First-principles data

formula, case, method, remark, result
rupture of the Si-N bond between Si(NH2)2 and NH in ring Si(NH2)2NH(SiH2NH)3 (cluster model of silicon nitride) by HF with H3O⁺ in water, "associative reaction path, 1 M etchant as a preformed complex, 3 added explicit waters", ωB97M-V/SMD//B3LYP-D4, this method missed its lab check, "Gibbs energy of the third intermediate relative to the separated reactants (adduct, 25 °C) -77.5 kJ/mol; Gibbs energy of the fourth transition state relative to the separated reactants (Si-F forms, 25 °C) -41.4 kJ/mol; Gibbs energy of the fourth intermediate relative to the separated reactants (adduct, 25 °C) -129.2 kJ/mol; Gibbs energy of the fifth transition state relative to the separated reactants (Si-N breaks, 25 °C) -85.9 kJ/mol; Gibbs energy of the product complex relative to the separated reactants (25 °C) -141.7 kJ/mol"
Al–As bond cleavage in Al(OH)2(H2O)-AsH2 (a cluster model of AlAs) by H3PO4 in aqueous solution, "3 additional explicit H₂O, etchant at 1 mol L⁻¹, path starting with binding of the new group at the metal center", LC-ωPBE-D3(BJ)/SMD//B3LYP-D4, this method missed its lab check; includes the metal's uptake of water; the metal may hold too few waters, "Gibbs energy of the third intermediate relative to the separated reactants (with the bond whole and a new group other than water on the metal, 25 °C) -73.9 kJ/mol; Gibbs energy of the product complex relative to the separated reactants (25 °C) -111.5 kJ/mol"
aqueous reaction of HF2⁻ and NH4⁺ with Si(NH2)(OH)2-N(SiH3)2 (a model cluster for Si3N4) that breaks the Si–N bond, "associative reaction path, 1 M etchant as a preformed complex, 3 added explicit waters", ωB97M-V/C-PCM//B3LYP-D4, this method missed its lab check, "Gibbs energy of the third intermediate relative to the separated reactants (adduct, 25 °C) -13.1 kJ/mol; Gibbs energy of the fourth transition state relative to the separated reactants (Si-N breaks, 25 °C) 5.3 kJ/mol; Gibbs energy of the product complex relative to the separated reactants (25 °C) -43.6 kJ/mol"
Si–O bond cleavage in Si(OH)F2-OSi(OH)3 (a cluster model of SiO2) by H2F3⁻ in aqueous solution, "with 3 extra explicit water molecules and 1 M etchant, via an associative route", r2SCAN-D4/SMD//B3LYP-D4, this method missed its lab check, "Gibbs energy of the third intermediate relative to the separated reactants (adduct, 25 °C) -38.9 kJ/mol; Gibbs energy of the fourth transition state relative to the separated reactants (H transfer, 25 °C) -34.9 kJ/mol; Gibbs energy of the fourth intermediate relative to the separated reactants (adduct, 25 °C) -33.5 kJ/mol; Gibbs energy of the fifth transition state relative to the separated reactants (Si-O breaks and H transfer, 25 °C) -23.6 kJ/mol; Gibbs energy of the product complex relative to the separated reactants (25 °C) -31.2 kJ/mol"